Simulation summary

| crystal | space group | system | theory | remark | result |
|---|---|---|---|---|---|
| 4H-silicon carbide | P6_3mc | diffusion of Si-site B via Si vacancies, path: the lowest for long-range travel within one plane, charge 0 | r2SCAN | a rival form or path lies close; not checked against measurements | ΔVm (> 0 if the migration barrier rises under compression) 14.0 Å³ |
| bond scission of adsorbed CH3C(CH2)N that gives CH3C(CH)N* and H* on tungsten (110) | - | - | harmonic transition-state theory on rev-vdW-DF2 | this method missed its lab check on barriers | log10(kf/s⁻¹) at 200 °C 10.4; log10(kf/s⁻¹) at 300 °C 10.9; log10(kf/s⁻¹) at 400 °C 11.2; log10 of the backward rate constant in site⁻¹ s⁻¹ at 300 °C and unit coverages 5.2 |
| amorphous multicomponent oxide with In, Ga and Zn cations in a mole ratio of 4:2:3 | - | O atom (bonded to 2 In, 1 Ga and 1 Zn; 3.63 Å from the defect) at interstitial H (charge +1; as a hydroxyl; nearest metals Ga at 2.4 Å, In at 2.7 Å, Ga at 2.8 Å, In at 2.8 Å and In at 2.8 Å) | LAK on r²SCAN geometries | such values missed their lab check; a learned potential made the glass | ¹⁷O NMR quadrupolar coupling parameter C_Q 3.52 MHz |
| bare bixbyite Sc2O3(111) surface | - | reaction Sc* + CF3COOH(g) → Sc(CF3COO)* + H* (on O) at a top Sc atom (originally bonded to 5 O), 1.67 nm² cell | HSE06-D3(BJ)//r²SCAN+rVV10 | not checked against measurements; a state may be metastable | ΔE_rxn for the ligand-uptake step -2.67 eV |
| substitutional N at the O site in low-density amorphous InGaZnO4 (ρ = 4.75 g/cm³) | - | at an O site originally bonded to Ga at 1.88 Å, Zn at 2.01 Å, In at 2.26 Å, In at 2.45 Å | r2SCAN | a learned potential made the glass; not checked against measurements, and a related check on crystals missed; a single hole may be bound too weakly; one site in one model | E_CBM - E(1+/0) 0.43 eV; E_CBM - E(0/1-) 0.85 eV; E(1+/0) - E_VBM 1.01 eV; E(0/1-) - E_VBM 0.59 eV |
| Y2Ni2In | Cmmm | r2SCAN structure, axes c < a < b | HSE06 | - | areal ballistic conductance for transport normal to the (001) plane 0.503 ×10¹⁵ S/m²; areal ballistic conductance for transport normal to the (100) plane 0.591 ×10¹⁵ S/m²; areal ballistic conductance for transport normal to the (010) plane 0.282 ×10¹⁵ S/m²; areal ballistic conductance for transport normal to the (110) plane 0.585 ×10¹⁵ S/m²; areal ballistic conductance for transport normal to the (101) plane 0.635 ×10¹⁵ S/m²; areal ballistic conductance for transport normal to the (011) plane 0.511 ×10¹⁵ S/m² |
| oxygen-vacancy–nitrogen complex near the amorphous SiO2/amorphous InGaZnO4 interface (model no. 2) | - | 6.6 Å into the amorphous InGaZnO4 from interface 1 | HSE06 | one site in one model; this method missed its lab check | isotropic 14N hyperfine parameter at the most spin-polarized atom in charge state 0 30.7 MHz |
| gaseous TiBr2 | - | name: titanium dibromide | PBE0-D3(BJ)//ωB97X-D3(BJ) | - | vertical ionization energy 8.28 eV |
| amorphous In-Ga-Zn oxide (In:Ga:Zn = 2:1:1) | - | 11 O atoms (those within 4 Å of the defect) at an O vacancy (charge +2; the missing O was bonded to 3 In and 1 Zn; nearest metals Zn at 2.1 Å, In at 2.2 Å, In at 2.8 Å, In at 2.9 Å and Ga at 3.1 Å) | r2SCAN | not checked against measurements; a learned potential made the glass; includes a lasting rearrangement of the glass; without the cell's charged background, about 0.2 eV higher per unit of positive charge | average O 1s XPS binding-energy shift (initial-state approximation, referenced to the same atoms without the defect) 0.13 eV |
| silicon-doped GaAs (F-43m) with a dopant concentration of 6.9×10²⁰ atoms/cm³ (3.12% of the gallium replaced) | - | periodic array of neutral dopants, at the undoped r2SCAN lattice, no spin-orbit coupling | LAK on r²SCAN geometries | not checked against measurements | band velocity renormalization v/v_undoped at the Fermi surface (corrected for Brillouin-zone folding) 0.99; spectral weight of the unfolded band at the Fermi surface 80 %; proportion of the band's wavefunction weight on Si sites at E = EF 7.1 %; projected weight of the undoped band on the atom to be replaced, at the Fermi surface 1.9 % |
| substitutional Gd on the Hf site with a paired O vacancy at the 180° domain boundary on the (010) plane in polar Pca2₁ HfO2 | - | with the tetragonal pattern reversed and the polar layers in register, which is locally Pbca, charge +1, defect at (0, 0, 0) and (0.25, -0.25, 0.25) of the non-polar parent's cell, 3-fold O site, one defect per 53 Å² of wall, wall moving with oxygen crossing the cation plane | HSE06 on r²SCAN+rVV10 geometries | not checked against measurements; uncorrected for its images' field, which can attract the wall | domain-wall step barrier through the defect, easier direction 1.042 eV; Eb (wall step through the defect, harder direction) 1.151 eV; highest overall energy barrier for domain-wall motion past the defect in the easier direction 1.113 eV; maximum cumulative energy rise as the domain wall passes the defect, harder direction 1.151 eV |
| reaction Rh(EtCp)(CO)2* + O* → Rh(EtCp)(CO)* + CO2* on Rh(111) | - | - | r²SCAN+rVV10//rev-vdW-DF2 | this method puts whole depositions too far uphill; the slab's lower magnetic state isn't used | ΔE_rxn (species adsorbed separately) 0.55 eV |
| adsorbed I atom on Ni(111) | - | - | r²SCAN+rVV10//rev-vdW-DF2 | the same calculation in rev-vdW-DF2 missed its lab check | adsorption energy (negative values indicate binding) -3.41 eV; ΔE_form (ref. HI(g) and H2(g)) -2.32 eV |
| adsorbate layer of NO on Mo5Si3(110) with Si termination | - | 1.01 nm² cell | harmonic free energies on rev-vdW-DF2 | not checked against measurements; rough, and ignores reactions | equilibrium adlayer density at 400 °C in 10 Pa NO 4.0 per nm² |
| aqueous oxidation of the Si-Si bond of SiF-Si at a corner of a ten-atom cage cut from silicon and capped with H, as on a (111) face (a cluster model of silicon) by HO2⁻ | - | 3 further explicit waters, etchant at 1 mol/L, multistep oxidation | PBE0-D3(BJ)/SMD//B3LYP-D4 | this method missed its lab check | G_rel of the reactant complex (RC) at 25 °C, with the infinitely separated reactants set to zero 16.9 kJ/mol; free energy of TS1 (Si–O formation with H transfer) relative to the isolated reactants at 25 °C 48.3 kJ/mol; G(first intermediate, adduct) − G(separated reactants) at 25 °C -5.2 kJ/mol; Gibbs energy of the 2nd intermediate with respect to the infinitely separated reactants at 25 °C (bond ruptured, new group attached to the centre) 12.9 kJ/mol; Gibbs energy of the third transition state relative to the separated reactants (Si-O forms, O-O breaks and H transfer, 25 °C) 51.9 kJ/mol; relative free energy of the product complex (PC) at 25 °C, with the sum of the isolated reactants set to zero -484.1 kJ/mol |
| amorphous HfO2 with 6.7 OH per nm² | - | H2O adsorbed on a full inhibitor layer of (dimethylamino)trimethylsilane (bound by SiMe3(NMe2) + H* → SiC3H9* + C2H7N; 2.5 per nm²), 1.19 nm² cell, gas at 10 Pa | transition-state theory on ωB97M-V//r²SCAN+rVV10 | r2SCAN+rVV10 missed its lab check on layers' densities and losses; one patch of a glass that a learned potential made | log10 of the fractional coverage of physisorbed or chemisorbed intact molecules in equilibrium with the gas at 250 °C, not counting reactions -3.0 |
| methylated amorphous SiO2 (a model of SiOCH), with 2.8 Si-CH3 and 1.4 OH per nm² | - | reaction O-H* + Ru(tmm)(CO)3 → O-Ru(CO)3(tmm·H)* (Ru(tmm)(CO)3 = tricarbonyl(trimethylenemethane)ruthenium), 1.45 nm² cell, gas at 10 Pa | transition-state theory on rev-vdW-DF2//r²SCAN+rVV10 | this method missed its lab check on sticking probabilities; one patch of a glass that a learned potential made; the saddle may be that of another motion; the slab may have a lower form | kB T² d ln k/dT for the reaction from the adsorbed state at 250 °C 0.99 eV; base-10 logarithm of the unimolecular rate constant from the adsorbed state in s⁻¹ at 250 °C 3.4; log10 of the backward rate constant (s⁻¹) at 250 °C 2.4; log10 of the forward turnover frequency in s⁻¹ at 250 °C, neglecting the reverse reaction -5.7 |
| GaAs (F-43m) with C on 1.56% of the As sites (3.4×10²⁰ cm⁻³) | - | periodic array of neutral dopants, at the undoped r2SCAN lattice, no spin-orbit coupling | r2SCAN | not checked against measurements | number of mobile holes per impurity atom 1 |
| amorphous multicomponent oxide with In, Ga and Zn cations in a mole ratio of 1:1:2 | - | O atom (bonded to 2 Ga and 1 Zn; 2.28 Å from the defect) at interstitial H (charge -1; as a hydroxyl; nearest metals Zn at 2.5 Å, In at 2.6 Å, Zn at 2.6 Å, Zn at 2.9 Å and Zn at 3.0 Å) | LAK on r²SCAN geometries | such values missed their lab check; a learned potential made the glass; it may ionize in a larger cell; metals trap two of the electrons, and in HSE06 such forms are almost never as stable as charge +1; includes a lasting rearrangement of the glass | ¹⁷O NMR quadrupolar coupling parameter C_Q 4.34 MHz |
| amorphous multicomponent oxide with In, Ga and Zn cations in a mole ratio of 1:3:2 | - | O atom (bonded to 1 In and 2 Ga; 2.78 Å from the defect) at interstitial H (charge -1; as H on metal; nearest metals Zn at 1.9 Å, In at 1.9 Å, Ga at 2.6 Å, In at 2.8 Å and Zn at 2.8 Å) | LAK on r²SCAN geometries | such values missed their lab check; a learned potential made the glass; usually not the lowest form at this charge; includes a lasting rearrangement of the glass | ¹⁷O NMR quadrupolar coupling parameter C_Q -3.89 MHz |
| β-phase Si3N4 (0001) surface with areal densities of 6.0 NH2/nm² and 6.0 NH/nm² | - | band of the bend of NH bonded to two Si (the 4th highest in wavenumber of 4 such; one mode per cell) at the reacting site after the step N-H* + Si(nPr)Cl3 → N-Si(nPr)Cl2* + HCl, 1.5 nm² cell | PBEsol | not checked against measurements; the product may have lower forms; rough, from few k-points | sum of the two in-plane components of the infrared intensity per cell 87 km/mol |
| gaseous Mo(NtBu)H⁺ | - | triplet, cation of: (tert-butylimido)hydridomolybdenum | ωB97X-D3(BJ) | - | Mo–N distance 1.652 Å; Mo(center)–H(ligand) distance 1.676 Å; H-Mo-N bond angle 92 ° |
| gas-phase dissociation Ru(NMe2) → Ru + NMe2 | - | - | r²SCAN-D4//ωB97X-D3(BJ) | not checked against measurements; an atom's spin-orbit lowering may be too small | D_0 2.30 eV |
| θ-TaN(0001), with a full layer of NH in the places of the next N | - | surface Ta atom (bonded to 6 N; 4.1 Å below the surface's top heavy atom; one of 12 alike) | r²SCAN ΔSCF on r²SCAN+rVV10 geometries | its lab check passed, but had no case like this; an idealized termination; the slab is probably too thin, so it may be 0.4 eV off | EB(Ta 4f7/2) − EB(substrate Ta 4f7/2) -0.55 eV; ΔBE_initial(Ta 4f7/2) vs. substrate peak -0.43 eV; final-state (screening) contribution to the Ta 4f7/2 binding energy shift from the substrate line -0.12 eV |